Computed values

crystal  symmetry  system  method  remark  result
HfTiCu  P4/mmm, #123  -  PET-MAD-S 1.6 (machine-learned potential)  without LO-TO splitting  highest zone-center phonon 247 cm-1
(100)-oriented BaMgO2 surface  P4/nmm, #129  9.8 Å film  r²SCAN  -  calculated smallest direct gap 3.285 eV
(101)-oriented IrIn2 surface  I4/mcm, #140  12.8 Å film  PBEsol  -  mean distance to the nearest neighbour 2.699 Å; distance between the film's outermost nuclei 11.54 Å; shortest distance between two atoms 2.654 Å
Fe3Co4  -  thin (001)-oriented layer, about 10 Å thick ({100} on the underlying cubic axes), with Pd for the outermost Co  r²SCAN  -  density of states within about 0.2 eV of the Fermi level 0.424 states/eV per atom; spin polarisation near the Fermi level -39.37 %; largest spin moment on one atom 3.254 μB
Nb3Rh  Pm-3n, #223  Cu at the Rh position (CuRh), 1 in 8  MS0  doubtful: it includes the strain energy of another functional's geometry  substitution energy 1.60 eV
PbSO3  P21/m  (010) surface, 10.6 Å film  PBEsol  -  surface energy 0.36 J/m2
BaAg2In2  P4/nmm, #129  -  PBEsol  without LO-TO splitting  highest zone-center phonon 149 cm-1
GeSbTe3  -  2D sheet  HLE17  doubtful: the run may have ended in a false, metastable or unconverged electronic or spin state  density of states within about 0.4 eV of the Fermi level 0.639 states/eV per atom
ordered Hf0.5Zr0.5B2  P6/mmm, #191  -  r²SCAN  -  density of states within about 0.2 eV of the Fermi level 0.104 states/eV per atom
(11-20)-oriented Sc4RhInGa2 surface  R-3m, #166  11.8 Å film  PBEsol  -  density of states within about 0.2 eV of the Fermi level 0.655 states/eV per atom
cassiterite (tin(IV) oxide)  -  (101) face, 10.7 Å film  rigid-ion Morse (force field)  -  surface energy 2.02 J/m2
TiTaSb  I4/mmm  -  PBEsol+DMFT  -  calculated band gap 0.00 eV
(110)-oriented NiAg8 surface  I4/mmm, #139  6.0 Å film  HSE06  doubtful: it includes the strain energy of another functional's geometry  surface energy 0.83 J/m2
(10-11)-oriented Rh3Al4 surface  R-3m, #166  10.7 Å film  PBEsol  -  surface energy 2.04 J/m2
BaMnGa3  P4/mmm, #123  Ge at the Ga position (GeGa), 1 in 18  PBEsol  doubtful  substitution energy -0.35 eV
La3In5  Cmcm, #63  -  HSE06  -  formation energy -0.67 eV/atom